First-principles data

At the DFT (r2SCAN) level, vacancy-compensated Sr-doped Pca2₁ Hf₀.₅Zr₀.₅O₂, Sr on 3.12% of cation sites and vacancies on 1.56% of O sites ((001) film at -1% biaxial strain, one quasi-random Zr16Hf15SrO63 cell, uniform polarization reversal with the polar and spacer layers swapping roles) (remark: the same calculation in r2SCAN+rVV10 missed its lab check; real films switch at far lower fields) shows an Ec (intrinsic, max. path slope, forward) of 11.5 MV/cm and an Ec (intrinsic, max. path slope, backward) of 10.2 MV/cm.

According to r²SCAN+rVV10, wurtzite GaN with Zn on 16.7% of the cation sites and Ti on 16.7% of the cation sites ((0001) film at +2% biaxial strain, one quasi-random Ga32Zn8Ti8N48 cell, uniform polarization reversal through the layered hexagonal structure) (remark: this method missed its lab check; real films switch at far lower fields) has an Ec (intrinsic, max. path slope, forward) of 24.9 MV/cm and an Ec (intrinsic, max. path slope, backward) of 24.7 MV/cm.

At the DFT (LDA) level, Ba,Nb-codoped polar orthorhombic ZrO₂ (Pca2₁) with 3.12% Ba and 6.25% Nb on the cation sites (stress-free, one quasi-random Zr29Nb2BaO64 cell, uniform polarization reversal with oxygen crossing the cation planes, through Pbcm) (remark: the same calculation in r2SCAN+rVV10 missed its lab check; real films switch at far lower fields) shows an Ec (intrinsic, max. path slope, forward) of 14.9 MV/cm and an Ec (intrinsic, max. path slope, backward) of 15.1 MV/cm.

According to r²SCAN+rVV10, polar orthorhombic (Pca21) Hf0.75Zr0.25O2 with Ca on 3.12% of the cation sites and compensating vacancies on 1.56% of the O sites (stress-free, one quasi-random Hf23Zr8CaO63 cell, uniform polarization reversal with oxygen crossing the cation planes, through Pbcm) (remark: this method missed its lab check; real films switch at far lower fields) has an Ec (intrinsic, max. path slope, forward) of 17.5 MV/cm and an Ec (intrinsic, max. path slope, backward) of 17.7 MV/cm.

According to DFT (LDA), Pca2_1 Hf₀.₅Zr₀.₅O₂:Si with 3.12% Si on the cation sublattice and 3.12% uncompensated O vacancies on the O sublattice (stress-free, one quasi-random Zr16Hf15SiO62 cell, uniform polarization reversal through the tetragonal structure) (remark: the same calculation in r2SCAN+rVV10 missed its lab check; real films switch at far lower fields) has an Ec (intrinsic, max. path slope, forward) of 10.7 MV/cm and an Ec (intrinsic, max. path slope, backward) of 6.3 MV/cm.

According to DFT (r2SCAN), polar orthorhombic (Pca21) Hf0.5Zr0.5O2 with Se on 1.56% of the anion sites (stress-free, one quasi-random Hf16Zr16O63Se cell, uniform polarization reversal with the polar and spacer layers swapping roles) (remark: the same calculation in r2SCAN+rVV10 missed its lab check; another path to the same state is lower; real films switch at far lower fields) has an Ec (intrinsic, max. path slope, forward) of 14.3 MV/cm and an Ec (intrinsic, max. path slope, backward) of 9.5 MV/cm.

At the r²SCAN+rVV10 level, Sn-doped polar orthorhombic Hf₀.₅Zr₀.₅O₂ (Pca2₁) with Sn on 6.25% of cation sites ((001) film at 0% biaxial strain, one quasi-random Hf15Zr15Sn2O64 cell, uniform polarization reversal through the tetragonal structure) (remark: this method missed its lab check; real films switch at far lower fields) shows an Ec (intrinsic, max. path slope, forward) of 14.6 MV/cm and an Ec (intrinsic, max. path slope, backward) of 14.4 MV/cm.

According to DFT (r2SCAN), vacancy-compensated Eu-doped Pca2₁ HfO₂, Eu on 6.25% of cation sites and vacancies on 1.56% of O sites (stress-free, one quasi-random Hf30Eu2O63 cell, uniform polarization reversal through the tetragonal structure) (remark: the same calculation in r2SCAN+rVV10 missed its lab check; the tetragonal structure is distorted; real films switch at far lower fields) has an Ec (intrinsic, max. path slope, forward) of 15.2 MV/cm and an Ec (intrinsic, max. path slope, backward) of 11.1 MV/cm.

According to DFT (r2SCAN), polar orthorhombic (Pca21) HfO2 with Ca on 6.25% of the cation sites and W on 6.25% of the cation sites (stress-free, one quasi-random Hf28Ca2W2O64 cell, uniform polarization reversal through the tetragonal structure) (remark: the same calculation in r2SCAN+rVV10 missed its lab check; real films switch at far lower fields) has an Ec (intrinsic, max. path slope, forward) of 9.3 MV/cm and an Ec (intrinsic, max. path slope, backward) of 9.1 MV/cm.

At the DFT (PBEsol) level, vacancy-compensated Be-doped Pca2₁ Hf₀.₅Zr₀.₅O₂, Be on 3.12% of cation sites and vacancies on 1.56% of O sites ((001) film at -2% biaxial strain, one quasi-random Zr16Hf15BeO63 cell, uniform polarization reversal with oxygen crossing the cation planes, through Pbcm) (remark: the same calculation in r2SCAN+rVV10 missed its lab check; real films switch at far lower fields) shows an Ec (intrinsic, max. path slope, forward) of 17.6 MV/cm and an Ec (intrinsic, max. path slope, backward) of 17.9 MV/cm.

According to DFT (r2SCAN), La,H-codoped polar orthorhombic Hf₀.₅Zr₀.₅O₂ (Pca2₁) with La on 6.25% of cation sites and H on 3.12% of anion sites (stress-free, one quasi-random Hf15Zr15La2O62H2 cell, uniform polarization reversal with oxygen crossing the cation planes, through Pbcm) (remark: the same calculation in r2SCAN+rVV10 missed its lab check; real films switch at far lower fields) has an Ec (intrinsic, max. path slope, forward) of 16.1 MV/cm and an Ec (intrinsic, max. path slope, backward) of 15.9 MV/cm.

At the DFT (r2SCAN) level, vacancy-compensated Lu-doped Pca2₁ ZrO₂, Lu on 6.25% of cation sites and vacancies on 1.56% of O sites ((001) film at 0% biaxial strain, one quasi-random Zr30Lu2O63 cell, uniform polarization reversal with the polar and spacer layers swapping roles) (remark: the same calculation in r2SCAN+rVV10 missed its lab check; real films switch at far lower fields) shows an Ec (intrinsic, max. path slope, forward) of 7.6 MV/cm and an Ec (intrinsic, max. path slope, backward) of 6.1 MV/cm.

At the DFT (PBEsol) level, wz-BeO with a cation-site Mg concentration of 25% (stress-free, one quasi-random Be36Mg12O48 cell, uniform polarization reversal through the layered hexagonal structure) (remark: the same calculation in r2SCAN+rVV10 missed its lab check; real films switch at far lower fields) shows an Ec (intrinsic, max. path slope, forward) of 37.2 MV/cm and an Ec (intrinsic, max. path slope, backward) of 35.1 MV/cm.

According to r²SCAN+rVV10, vacancy-compensated Y-doped Pca2₁ HfO₂, Y on 6.25% of cation sites and vacancies on 1.56% of O sites ((111) film at +3% biaxial strain, one quasi-random Hf30Y2O63 cell, uniform polarization reversal through the tetragonal structure) (remark: this method missed its lab check; the tetragonal structure is no minimum here, so the path may pass by others; real films switch at far lower fields) has an Ec (intrinsic, max. path slope, forward) of 14.3 MV/cm and an Ec (intrinsic, max. path slope, backward) of 5.1 MV/cm.

According to r²SCAN+rVV10, wurtzite AlN with Li on 12.5% of the cation sites and Hf on 25% of the cation sites (stress-free, one quasi-random Al30Hf12Li6N48 cell, uniform polarization reversal through the layered hexagonal structure) (remark: this method missed its lab check; real films switch at far lower fields) has an Ec (intrinsic, max. path slope, forward) of 5.5 MV/cm and an Ec (intrinsic, max. path slope, backward) of 7.1 MV/cm.

According to DFT (PBEsol), vacancy-compensated Ag-doped Pca2₁ Hf₀.₅Zr₀.₅O₂, Ag on 6.25% of cation sites and vacancies on 4.69% of O sites (stress-free, one quasi-random Hf15Zr15Ag2O61 cell, uniform polarization reversal with oxygen crossing the cation planes, through Pbcm) (remark: the same calculation in r2SCAN+rVV10 missed its lab check; real films switch at far lower fields) has an Ec (intrinsic, max. path slope, forward) of 21.9 MV/cm and an Ec (intrinsic, max. path slope, backward) of 17.3 MV/cm.

At the DFT (LDA) level, polar orthorhombic (Pca21) ZrO2 with Sr on 3.12% of the cation sites and Mo on 3.12% of the cation sites (stress-free, one quasi-random Zr30SrMoO64 cell, uniform polarization reversal with oxygen crossing the cation planes, through Pbcm) (remark: the same calculation in r2SCAN+rVV10 missed its lab check; real films switch at far lower fields) shows an Ec (intrinsic, max. path slope, forward) of 14.5 MV/cm and an Ec (intrinsic, max. path slope, backward) of 15.9 MV/cm.

According to DFT (r2SCAN), wurtzite ZnO with Ca on 8.33% of the cation sites ((0001) film at -1% biaxial strain, one quasi-random Zn44Ca4O48 cell, uniform polarization reversal through the layered hexagonal structure) (remark: the same calculation in r2SCAN+rVV10 missed its lab check; real films switch at far lower fields) has an Ec (intrinsic, max. path slope, forward) of 31.7 MV/cm and an Ec (intrinsic, max. path slope, backward) of 31.6 MV/cm.

At the DFT (LDA) level, wurtzite-phase AlN in which 25% of the cations are replaced by magnesium and 25% by zirconium, with the substituents filling neighboring basal cation layers one by one (stress-free, Al24Mg12Zr12N48 cell, uniform polarization reversal through the layered hexagonal structure) (remark: the same calculation in r2SCAN+rVV10 missed its lab check; real films switch at far lower fields) shows an Ec (intrinsic, max. path slope, forward) of 8.6 MV/cm and an Ec (intrinsic, max. path slope, backward) of 8.5 MV/cm.

According to DFT (LDA), the noncentrosymmetric orthorhombic Pca2₁ polymorph of ZrO₂ ((101) film at -3% biaxial strain, uniform polarization reversal with oxygen crossing the cation planes, through Pbcm) (remark: the same calculation in r2SCAN+rVV10 missed its lab check; real films switch at far lower fields) has an Ec (intrinsic, max. path slope, forward) of 11.2 MV/cm and an Ec (intrinsic, max. path slope, backward) of 11.2 MV/cm.

According to r²SCAN+rVV10, the noncentrosymmetric orthorhombic Pca2₁ polymorph of Hf₀.₅Zr₀.₅O₂ ((101) film at +1% biaxial strain, one quasi-random Hf16Zr16O64 cell, uniform polarization reversal with the polar and spacer layers swapping roles) (remark: this method missed its lab check; another path to the same state is lower; real films switch at far lower fields) has an Ec (intrinsic, max. path slope, forward) of 16.7 MV/cm and an Ec (intrinsic, max. path slope, backward) of 16.2 MV/cm.

According to r²SCAN+rVV10, Ca,Nb-codoped polar orthorhombic HfO₂ (Pca2₁) with 6.25% Ca and 12.5% Nb on the cation sites (stress-free, one quasi-random Hf26Nb4Ca2O64 cell, uniform polarization reversal through the tetragonal structure) (remark: this method missed its lab check; the tetragonal structure is distorted; real films switch at far lower fields) has an Ec (intrinsic, max. path slope, forward) of 15.0 MV/cm and an Ec (intrinsic, max. path slope, backward) of 11.9 MV/cm.

According to DFT (r2SCAN), polar orthorhombic (Pca21) ZrO2 with Ba on 6.25% of the cation sites and compensating vacancies on 3.12% of the O sites ((111) film at +2% biaxial strain, one quasi-random Zr30Ba2O62 cell, uniform polarization reversal with oxygen crossing the cation planes, through Pbcm) (remark: the same calculation in r2SCAN+rVV10 missed its lab check; the polar phase is strongly distorted; real films switch at far lower fields) has an Ec (intrinsic, max. path slope, forward) of 14.5 MV/cm and an Ec (intrinsic, max. path slope, backward) of 13.9 MV/cm.

According to DFT (PBEsol), wurtzite AlN with Zn on 8.33% of the cation sites and Hf on 8.33% of the cation sites ((0001) film at -1% biaxial strain, one quasi-random Al40Zn4Hf4N48 cell, uniform polarization reversal through the layered hexagonal structure) (remark: the same calculation in r2SCAN+rVV10 missed its lab check; real films switch at far lower fields) has an Ec (intrinsic, max. path slope, forward) of 32.6 MV/cm and an Ec (intrinsic, max. path slope, backward) of 32.5 MV/cm.

At the r²SCAN+rVV10 level, wurtzite Al0.67Sc0.33N with Y on 16.7% of the cation sites ((0001) film at -1% biaxial strain, one quasi-random Al24Sc16Y8N48 cell, uniform polarization reversal through the layered hexagonal structure) (remark: this method missed its lab check; real films switch at far lower fields) shows an Ec (intrinsic, max. path slope, forward) of 20.8 MV/cm and an Ec (intrinsic, max. path slope, backward) of 21.2 MV/cm.

According to DFT (PBEsol), AlN (wurtzite), Zn content 16.7% and Hf content 16.7% of cation sites ((0001) film at +1% biaxial strain, one quasi-random Al32Zn8Hf8N48 cell, uniform polarization reversal through the layered hexagonal structure) (remark: the same calculation in r2SCAN+rVV10 missed its lab check; real films switch at far lower fields) has an Ec (intrinsic, max. path slope, forward) of 20.9 MV/cm and an Ec (intrinsic, max. path slope, backward) of 20.7 MV/cm.

According to DFT (PBEsol), La,W-codoped polar orthorhombic ZrO₂ (Pca2₁) with 12.5% La and 6.25% W on the cation sites (stress-free, one quasi-random Zr26La4W2O64 cell, uniform polarization reversal through the tetragonal structure) (remark: the same calculation in r2SCAN+rVV10 missed its lab check; probably an upper bound; the tetragonal structure is distorted; real films switch at far lower fields) has an Ec (intrinsic, max. path slope, forward) of 7.7 MV/cm and an Ec (intrinsic, max. path slope, backward) of 9.5 MV/cm.

According to DFT (PBEsol), polar orthorhombic (Pca21) HfO2 with S on 3.12% of the anion sites (stress-free, Hf32O62S2 cell, uniform polarization reversal with the polar and spacer layers swapping roles) (remark: the same calculation in r2SCAN+rVV10 missed its lab check; real films switch at far lower fields) has an Ec (intrinsic, max. path slope, forward) of 15.9 MV/cm and an Ec (intrinsic, max. path slope, backward) of 15.0 MV/cm.

At the r²SCAN+rVV10 level, wurtzite Zn0.67Mg0.33O with Ge on 4.17% of the cation sites and compensating vacancies on 4.17% of the cation sites (stress-free, one quasi-random Zn28Mg16Ge2O48 cell, uniform polarization reversal through the layered hexagonal structure) (remark: this method missed its lab check; real films switch at far lower fields) shows an Ec (intrinsic, max. path slope, forward) of 7.8 MV/cm and an Ec (intrinsic, max. path slope, backward) of 7.6 MV/cm.

At the r²SCAN+rVV10 level, Ba,Ta-codoped polar orthorhombic Hf₀.₅Zr₀.₅O₂ (Pca2₁) with 3.12% Ba and 6.25% Ta on the cation sites (stress-free, one quasi-random Zr15Hf14Ta2BaO64 cell, uniform polarization reversal through the tetragonal structure) (remark: this method missed its lab check; real films switch at far lower fields) shows an Ec (intrinsic, max. path slope, forward) of 12.2 MV/cm and an Ec (intrinsic, max. path slope, backward) of 12.4 MV/cm.

At the r²SCAN+rVV10 level, AlN (wurtzite), Zn content 8.33% and Zr content 8.33% of cation sites ((0001) film at 0% biaxial strain, one quasi-random Al40Zn4Zr4N48 cell, uniform polarization reversal through the layered hexagonal structure) (remark: this method missed its lab check; real films switch at far lower fields) shows an Ec (intrinsic, max. path slope, forward) of 30.8 MV/cm and an Ec (intrinsic, max. path slope, backward) of 31.0 MV/cm.

At the DFT (PBEsol) level, AlN (wurtzite), Zn content 16.7% and Zr content 16.7% of cation sites ((0001) film at -1% biaxial strain, one quasi-random Al32Zn8Zr8N48 cell, uniform polarization reversal through the layered hexagonal structure) (remark: the same calculation in r2SCAN+rVV10 missed its lab check; real films switch at far lower fields) shows an Ec (intrinsic, max. path slope, forward) of 28.8 MV/cm and an Ec (intrinsic, max. path slope, backward) of 28.8 MV/cm.